First-principles data

Within PBEsol, orthorhombic Mo₂C (ε_biax = +1.5% in the (100) plane, all other strains zero) is found to have a N(E) within ~0.4 eV of E_F of 0.572 states/eV per atom, an E_strain of 11.43 meV/atom and a mean in-plane stress (negative in compression) of 9.808 GPa.
ScNiZnAl (F-43m) was studied in HSE06, where its lowest ω_opt(Γ) (< 0 if imaginary) equals 103.9 1/cm.
PdCo₂Pt₅Ni₂ (P2/m) (+1% [100] uniaxial strain) was studied in HSE06, where its N(E) within ~0.2 eV of E_F equals 0.288 states/eV per atom, its degree of spin polarisation around E_F equals -7.03 %, its highest spin moment of any atom equals 2.475 Bohr magnetons, its E_strain equals 0.947 meV/atom and its uniaxial stress σ (positive in tension) equals 2.133 GPa.
C₁₂H₁₀Cl₂HgN₂O₄ (P-1) (under an applied pressure of 1.5 GPa) was studied in HSE12, where its computed minimum direct energy gap equals 3.618 eV.